compound, system, theory, remark, result
CH3CH2OH* + F* → CH3CH2O* + HF* on Ru(0001) (11.8 F/nm² precoverage), surface cell area 1.02 nm², harmonic transition-state theory on RPBE//rev-vdW-DF2, -, "log10 of the forward rate constant in s⁻¹ (200 °C, per site at unit coverages) -0.5; log10 of the forward rate constant in s⁻¹ (300 °C, per site at unit coverages) 1.8; log10 of the forward rate constant in s⁻¹ (400 °C, per site at unit coverages) 3.5"
CH2NCH2* → CH2NCH* + H* on the Al-terminated Ni2Al3(10-11) surface, -, harmonic transition-state theory on r2SCAN+rVV10//rev-vdW-DF2, the same calculation in rev-vdW-DF2 missed its lab check on barriers, "log10 of the forward rate constant in s⁻¹ (200 °C) 6.4; log10 of the forward rate constant in s⁻¹ (300 °C) 7.6; log10 of the forward rate constant in s⁻¹ (400 °C) 8.4; log10 of the backward rate constant in s⁻¹ (300 °C, per site at unit coverages) 7.2"
the reaction MoO2Br2* → MoOBr2* + O* on Si-terminated tetragonal MoSi2(112) precovered with 6.5 Br per nm², 1.24 nm² cell, harmonic transition-state theory on optB88-vdW//rev-vdW-DF2, "the same calculation in rev-vdW-DF2 missed its lab check on clean surfaces' barriers; the surface itself rearranges; it may split as it lands; the layer has a lower arrangement that the search missed; the saddle has no imaginary mode on a rigid slab; may be too fast, as any rise to the separated fragments isn't counted", log10 of the forward rate constant in s⁻¹ (200 °C) 0.6; log10 of the forward rate constant in s⁻¹ (300 °C) 2.7; log10 of the forward rate constant in s⁻¹ (400 °C) 4.2
reaction Rh(EtCp)(chd)* + O* → Rh(chd)* + cyclo[C(CH2CH3)(O)CHCHCHCH]* on Rh(211) precovered with 7.9 O per nm², "1.78 nm² cell, chd: 1,3-cyclohexadiene", harmonic transition-state theory on rev-vdW-DF2, "this method missed its lab check on clean surfaces' barriers; the layer rearranges into a higher form than its reference, and a lower one may exist; an adsorbate's ring lies on the surface, and has nearly left its metal; the surface itself rearranges; DFT didn't follow the whole path; may be too fast, as any rise to the separated fragments isn't counted", "log10 of the forward rate constant in s⁻¹ (200 °C, per site at unit coverages) -3.5; log10 of the forward rate constant in s⁻¹ (300 °C, per site at unit coverages) -0.5; log10 of the forward rate constant in s⁻¹ (400 °C, per site at unit coverages) 1.5"
reaction Al(CH3CH(CH2)CH3)3* → Al(CH3CH(CH2)CH3)2* + CH3CH(CH2)CH3* on Al/Ni-terminated NiAl(110) precovered with 2.4 Me-amd per nm², "1.64 nm² cell, Me-amd: N,N'-dimethylacetamidinate", harmonic transition-state theory on RPBE//rev-vdW-DF2, "it may split as it lands; the layer rearranges into a higher form than its reference, and a lower one may exist; may be too fast, as any rise to the separated fragments isn't counted; the reactant is unbound in this method, so this means little", log10 of the forward rate constant in s⁻¹ (200 °C) -31.2; log10 of the forward rate constant in s⁻¹ (300 °C) -24.1; log10 of the forward rate constant in s⁻¹ (400 °C) -19.1
the reaction AlH3(N(CH3)3)* → AlH2(N(CH3)3)* + H* on Al/Ir-terminated IrAl(110) precovered with 2.9 CH2CHCH2 per nm², 1.02 nm² cell, harmonic transition-state theory on r2SCAN+rVV10//rev-vdW-DF2, "the same calculation in rev-vdW-DF2 missed its lab check on clean surfaces' barriers; a bond is so stretched that an adsorbate may be little more than its pieces; only an estimate, as no saddle converged; may be too fast, as any rise to the separated fragments isn't counted", log10 of the forward rate constant in s⁻¹ (200 °C) 8.3; log10 of the forward rate constant in s⁻¹ (300 °C) 9.2; log10 of the forward rate constant in s⁻¹ (400 °C) 9.7
reaction Cu(CF3C(O)CC(CF3)O)(vtms)* → Cu(vtms)* + CF3C(O)CC(CF3)O* on Al/Cu-terminated θ-CuAl2(101), "vtms: vinyltrimethylsilane, SiC5H12", harmonic transition-state theory on RPBE//rev-vdW-DF2, a bond is so stretched that an adsorbate may be little more than its pieces; the saddle has no imaginary mode on a rigid slab, log10 of the forward rate constant in s⁻¹ (200 °C) 11.5; log10 of the forward rate constant in s⁻¹ (300 °C) 11.6; log10 of the forward rate constant in s⁻¹ (400 °C) 11.7
SiCl3I* → SiCl3* + I* on Si/Ti-terminated Ti5Si3(0001), -, harmonic transition-state theory on RPBE//rev-vdW-DF2, the program warned about an electronic state; it probably has a faster way to split, "log10 of the forward rate constant in s⁻¹ (200 °C) 9.5; log10 of the forward rate constant in s⁻¹ (300 °C) 10.1; log10 of the forward rate constant in s⁻¹ (400 °C) 10.4; log10 of the backward rate constant in s⁻¹ (300 °C, per site at unit coverages) -9.3; log10 of the reaction probability per collision from the gas (300 °C) 0.0"
the reaction H2O* → OH* + H* on Si-terminated tetragonal WSi2(112) precovered with 14.5 O per nm², 1.24 nm² cell, harmonic transition-state theory on rev-vdW-DF2, "this method missed its lab check on clean surfaces' barriers; the surface itself rearranges; the layer rearranges into a higher form than its reference, and a lower one may exist; the layer has a lower arrangement that the search missed; may include a further rebuilding of the surface; only an estimate, as no saddle converged", log10 of the forward rate constant in s⁻¹ (200 °C) -0.3; log10 of the forward rate constant in s⁻¹ (300 °C) 2.1; log10 of the forward rate constant in s⁻¹ (400 °C) 3.8
reaction Ni(CH2CHCH2)(Cp)* → Ni(CH2CHCH)(Cp)* + H* on Si-terminated NiSi2(111) precovered with 15.6 Ni per nm², surface cell area 1.15 nm², harmonic transition-state theory on rev-vdW-DF2, "this method missed its lab check on clean surfaces' barriers; may be too fast, as any rise to the separated fragments isn't counted", log10 of the forward rate constant in s⁻¹ (200 °C) 2.6; log10 of the forward rate constant in s⁻¹ (300 °C) 4.4; log10 of the forward rate constant in s⁻¹ (400 °C) 5.6; log10 of the reaction probability per collision from the gas (300 °C) 0.0
SiCl* + H* → HCl* + Si* on the mixed cobalt–silicon-terminated (110) surface of CoSi2, -, harmonic transition-state theory on RPBE//rev-vdW-DF2, -, "log10 of the forward rate constant in s⁻¹ (200 °C, per site at unit coverages) -6.0; log10 of the forward rate constant in s⁻¹ (300 °C, per site at unit coverages) -2.5; log10 of the forward rate constant in s⁻¹ (400 °C, per site at unit coverages) -0.1; log10 of the backward rate constant in s⁻¹ (300 °C, per site at unit coverages) 9.7"
reaction SiH3Cl* → SiH2Cl* + H* on Si-terminated MnP-type RhSi(011) (axes b < a < c) precovered with 10.1 F per nm², surface cell area 1.58 nm², harmonic transition-state theory on r2SCAN+rVV10//rev-vdW-DF2, the same calculation in rev-vdW-DF2 missed its lab check on clean surfaces' barriers; the surface itself rearranges; the layer rearranges into a lower form than its reference; an adsorbed state may be short-lived; the layer has a lower arrangement that the search missed; the saddle has no imaginary mode on a rigid slab; counts from the reactant's rearranged layer; may include a further rebuilding of the surface; the saddle is mainly another motion than the bond's breaking, log10 of the forward rate constant in s⁻¹ (200 °C) 11.1; log10 of the forward rate constant in s⁻¹ (300 °C) 11.2; log10 of the forward rate constant in s⁻¹ (400 °C) 11.3
the reaction CH3CCH* → CH3CC* + H* on Al/Ru-terminated RuAl(110), -, harmonic transition-state theory on r2SCAN+rVV10//rev-vdW-DF2, the same calculation in rev-vdW-DF2 missed its lab check on barriers; the slab's lower magnetic state isn't used, "log10 of the forward rate constant in s⁻¹ (200 °C) 3.8; log10 of the forward rate constant in s⁻¹ (300 °C) 5.7; log10 of the forward rate constant in s⁻¹ (400 °C) 7.1; log10 of the backward rate constant in s⁻¹ (300 °C, per site at unit coverages) 6.1; log10 of the reaction probability per collision from the gas (300 °C) 0.0"
"Cp loss from adsorbed molybdenocene dihydride, MoH2Cp2* → MoH2(Cp)* + (Cp)*, on H-precovered Mo(110) (4.6 H per nm²)", surface cell area 1.75 nm², harmonic transition-state theory on RPBE//rev-vdW-DF2, "an adsorbate's ring lies on the surface, and has nearly left its metal; may be too fast, as any rise to the separated fragments isn't counted", log10 of the forward rate constant in s⁻¹ (200 °C) 11.5; log10 of the forward rate constant in s⁻¹ (300 °C) 11.7; log10 of the forward rate constant in s⁻¹ (400 °C) 11.9
reaction CH3* → CH2* + H* on Si-terminated TaSi2(10-12) precovered with 7.9 CH3 per nm², surface cell area 1.53 nm², harmonic transition-state theory on optB88-vdW//rev-vdW-DF2, "the same calculation in rev-vdW-DF2 missed its lab check on clean surfaces' barriers; the surface itself rearranges; the layer rearranges into a higher form than its reference, and a lower one may exist; the layer has a lower arrangement that the search missed", log10 of the forward rate constant in s⁻¹ (200 °C) 7.3; log10 of the forward rate constant in s⁻¹ (300 °C) 8.2; log10 of the forward rate constant in s⁻¹ (400 °C) 8.9
reaction MoCp2* → Mo(Cp)* + (Cp)* on Si-terminated Mo3Si(110), -, harmonic transition-state theory on r2SCAN+rVV10//rev-vdW-DF2, "the same calculation in rev-vdW-DF2 missed its lab check on barriers; an adsorbate's ring lies on the surface, and has nearly left its metal", log10 of the forward rate constant in s⁻¹ (200 °C) 10.3; log10 of the forward rate constant in s⁻¹ (300 °C) 10.8; log10 of the forward rate constant in s⁻¹ (400 °C) 11.2
the reaction SiH3CH3* → SiH2CH3* + H* on Si-terminated PtSi(011) (axes b < a < c) precovered with 7.6 F per nm², 1.58 nm² cell, harmonic transition-state theory on RPBE//rev-vdW-DF2, "the surface itself rearranges; the layer rearranges into a lower form than its reference; it may split as it lands; the layer has a lower arrangement that the search missed; the saddle has no imaginary mode on a rigid slab; counts from the reactant's rearranged layer; the top may be too high, as its layer is in a higher form than the reactant's; may include a further rebuilding of the surface; the reactant is unbound in this method, so this means little", log10 of the forward rate constant in s⁻¹ (200 °C) 4.3; log10 of the forward rate constant in s⁻¹ (300 °C) 5.7; log10 of the forward rate constant in s⁻¹ (400 °C) 6.7
dissociation of adsorbed IrCl(CO)3 to adsorbed IrCl(CO)2 and CO on the Ir(111) surface with NH preadsorbed at a coverage of 5.8 nm⁻², surface cell area 1.03 nm², harmonic transition-state theory on RPBE//rev-vdW-DF2, "a bond is so stretched that an adsorbate may be little more than its pieces; the layer rearranges into a higher form than its reference, and a lower one may exist; may be too fast, as any rise to the separated fragments isn't counted", log10 of the forward rate constant in s⁻¹ (200 °C) 6.3; log10 of the forward rate constant in s⁻¹ (300 °C) 7.3; log10 of the forward rate constant in s⁻¹ (400 °C) 8.0
reaction ZrCpCl3* + H* → ZrCl3* + CpH* on Si-terminated ZrSi2(021) (axes c < a < b), -, harmonic transition-state theory on rev-vdW-DF2, "this method missed its lab check on barriers; the saddle is only one stage's, and another may be higher; DFT didn't follow the whole path", "log10 of the forward rate constant in s⁻¹ (200 °C, per site at unit coverages) -8.9; log10 of the forward rate constant in s⁻¹ (300 °C, per site at unit coverages) -4.9; log10 of the forward rate constant in s⁻¹ (400 °C, per site at unit coverages) -2.0; log10 of the backward rate constant in s⁻¹ (300 °C, per site at unit coverages) -3.0"
"H transfer from adsorbed SiH2I2 to the surface, leaving adsorbed SiHI2, on Si-terminated C54-TiSi2(111) already bearing 4.4 CH3CH(CH3)O per square nanometer", surface cell area 1.36 nm², harmonic transition-state theory on rev-vdW-DF2, "this method missed its lab check on clean surfaces' barriers; the surface itself rearranges; the layer rearranges into a lower form than its reference; an adsorbed state may be short-lived; the layer has a lower arrangement that the search missed; counts from the reactant's rearranged layer; the top may be too high, as its layer is in a higher form than the reactant's; the search may have missed a lower arrangement of the layer", log10 of the forward rate constant in s⁻¹ (200 °C) -10.3; log10 of the forward rate constant in s⁻¹ (300 °C) -6.4; log10 of the forward rate constant in s⁻¹ (400 °C) -3.6
the reaction NO* → N* + O* on Al/Cu-terminated η2-CuAl(001) (axes b < c < a), -, harmonic transition-state theory on rev-vdW-DF2, this method missed its lab check on barriers, "log10 of the forward rate constant in s⁻¹ (200 °C) 11.5; log10 of the forward rate constant in s⁻¹ (300 °C) 11.8; log10 of the forward rate constant in s⁻¹ (400 °C) 12.0; log10 of the backward rate constant in s⁻¹ (300 °C, per site at unit coverages) -9.8"
surface reaction SiH3Cl* → SiH3* + Cl* over CoSi(100) (Co/Si termination) at an iPr-dad coverage of 0.6 per nm², "1.56 nm² cell, iPr-dad: 1,4-diisopropyl-1,4-diazabutadiene", harmonic transition-state theory on r2SCAN+rVV10//rev-vdW-DF2, the same calculation in rev-vdW-DF2 missed its lab check on clean surfaces' barriers; it may split as it lands; the slab's lower magnetic state isn't used, log10 of the forward rate constant in s⁻¹ (200 °C) 9.2; log10 of the forward rate constant in s⁻¹ (300 °C) 9.9; log10 of the forward rate constant in s⁻¹ (400 °C) 10.3
CH3C(CH3)CH3* → CH3C(CH2)CH3* + H* on Hf/N-terminated HfN(100), -, harmonic transition-state theory on rev-vdW-DF2, this method missed its lab check on barriers, "log10 of the forward rate constant in s⁻¹ (200 °C) 0.0; log10 of the forward rate constant in s⁻¹ (300 °C) 2.3; log10 of the forward rate constant in s⁻¹ (400 °C) 4.0; log10 of the backward rate constant in s⁻¹ (300 °C, per site at unit coverages) 3.5"
reaction Al(CH3CH(CH2)CH3)2* + Ti(N(CH3)2)2Cl2* → Al(CH3CH(CH2)CH3)2Cl* + Ti(N(CH3)2)2Cl* on Al-terminated Al3Ti(110), -, harmonic transition-state theory on r2SCAN+rVV10//rev-vdW-DF2, "the same calculation in rev-vdW-DF2 missed its lab check on barriers; may include the slab's own magnetism; close to its periodic image, so may depend on the cell's size; only an estimate, as no saddle converged", "log10 of the forward rate constant in s⁻¹ (200 °C, per site at unit coverages) 5.3; log10 of the forward rate constant in s⁻¹ (300 °C, per site at unit coverages) 6.7; log10 of the forward rate constant in s⁻¹ (400 °C, per site at unit coverages) 7.6; log10 of the backward rate constant in s⁻¹ (300 °C, per site at unit coverages) 5.7"
the reaction cyclo[C(CH2CH3)(SiI2)CHCHCHCH]* → (EtCp)* + SiI2* on Ni/Si-terminated NiSi(010) (axes b < a < c), -, harmonic transition-state theory on RPBE//rev-vdW-DF2, "a lower path, on which other bonds change too, may exist; may include a sideways shift of the top layer, which this method favours; only an estimate, as no saddle converged", "log10 of the forward rate constant in s⁻¹ (200 °C) 2.8; log10 of the forward rate constant in s⁻¹ (300 °C) 4.8; log10 of the forward rate constant in s⁻¹ (400 °C) 6.2; log10 of the backward rate constant in s⁻¹ (300 °C, per site at unit coverages) -0.3"
reaction HfCpCl3* + Si* → HfCpCl2* + SiCl* on Si-terminated HfSi(210) (axes b < c < a), -, harmonic transition-state theory on rev-vdW-DF2, "this method missed its lab check on barriers; no saddle, and the path may rise further", "log10 of the forward rate constant in s⁻¹ (200 °C, per site at unit coverages) 4.3; log10 of the forward rate constant in s⁻¹ (300 °C, per site at unit coverages) 5.8; log10 of the forward rate constant in s⁻¹ (400 °C, per site at unit coverages) 6.9; log10 of the backward rate constant in s⁻¹ (300 °C, per site at unit coverages) 6.6"
reaction Sc(Me-amd)Cp2* → Sc(cyclo[CCHCHCHCH])(Me-amd)(Cp)* + H* on Al/Sc-terminated Al3Sc(111) precovered with 2.5 CH3CH(CH2)CH3 per nm², "2.03 nm² cell, Me-amd: N,N'-dimethylacetamidinate", harmonic transition-state theory on optB88-vdW//rev-vdW-DF2, "the same calculation in rev-vdW-DF2 missed its lab check on clean surfaces' barriers; may be too fast, as any rise to the separated fragments isn't counted", log10 of the forward rate constant in s⁻¹ (200 °C) 0.6; log10 of the forward rate constant in s⁻¹ (300 °C) 2.8; log10 of the forward rate constant in s⁻¹ (400 °C) 4.4
bond scission in SiH3CH3* to give CH3* and SiH3* on Si-terminated NbSi2(10-12) with a pre-existing F adlayer of 16.3 atoms per nm², surface cell area 1.53 nm², harmonic transition-state theory on optB88-vdW//rev-vdW-DF2, "the same calculation in rev-vdW-DF2 missed its lab check on clean surfaces' barriers; the surface itself rearranges; it may split as it lands; the layer has a lower arrangement that the search missed; the layer rearranges into a higher form than its reference, and a lower one may exist; may include a further rebuilding of the surface; a lower path, on which other bonds change too, may exist", log10 of the forward rate constant in s⁻¹ (200 °C) -39.5; log10 of the forward rate constant in s⁻¹ (300 °C) -30.7; log10 of the forward rate constant in s⁻¹ (400 °C) -24.5
the reaction SiH(CH3)3* → SiH(CH3)2* + CH3* on Pt(111), -, harmonic transition-state theory on r2SCAN+rVV10//rev-vdW-DF2, the same calculation in rev-vdW-DF2 missed its lab check on barriers; it probably has a faster way to split, "log10 of the forward rate constant in s⁻¹ (200 °C) 2.1; log10 of the forward rate constant in s⁻¹ (300 °C) 3.8; log10 of the forward rate constant in s⁻¹ (400 °C) 5.0; log10 of the backward rate constant in s⁻¹ (300 °C, per site at unit coverages) -6.1; log10 of the reaction probability per collision from the gas (300 °C) -5.8"
elementary step Al(CH3)Br* → Al(CH3)* + Br* on D0₂₃-type ZrAl3(110) with Al termination, -, harmonic transition-state theory on rev-vdW-DF2, this method missed its lab check on barriers, "log10 of the forward rate constant in s⁻¹ (200 °C) 11.8; log10 of the forward rate constant in s⁻¹ (300 °C) 11.9; log10 of the forward rate constant in s⁻¹ (400 °C) 12.0; log10 of the backward rate constant in s⁻¹ (300 °C, per site at unit coverages) 10.9"
dissociation of adsorbed CH4 into CH3* and H* on the Al/Co-terminated (110) surface of CoAl at a CH3 precoverage of 7.7 nm⁻², surface cell area 0.91 nm², harmonic transition-state theory on rev-vdW-DF2, "this method missed its lab check on clean surfaces' barriers; the barrier may be too high, as the path starts above the reactants' lowest state; the program warned about an electronic state", "log10 of the forward rate constant in s⁻¹ (200 °C) -3.9; log10 of the forward rate constant in s⁻¹ (300 °C) -1.6; log10 of the forward rate constant in s⁻¹ (400 °C) 0.1; log10 of the reaction probability per collision from the gas (300 °C, if the layer doesn't block it) -12.9"